When CsBa7Ni9Ru3Zn4GeAs15 (space group Pmm2) is calculated with r2SCAN, the incompressibility is 60 GPa.
We ran r2SCAN on Li8Ga2As2S3 (space group P-3m1, #164) and found that its incompressibility is 47 GPa.
When KNaGa2Te4 (space group C2/c, #15) is calculated with r2SCAN+rVV10, the incompressibility is 19 GPa.
When CaRh3Zn2 (space group P6/mmm, #191) is calculated with PBEsol, the incompressibility is 139 GPa.
When Si2BC2P (space group Cmc21, #36) is calculated with r2SCAN, the incompressibility is 201 GPa.
When Sc2HfC2 (space group P-3m1, #164) is calculated with r2SCAN, the incompressibility is 110 GPa.
We ran r2SCAN on NaGaSiO4 (space group P63, #173) and found that its incompressibility is 54 GPa.
We ran r2SCAN on monoclinic GaAlO3 (space group C2/m) and found that its incompressibility is 193 GPa.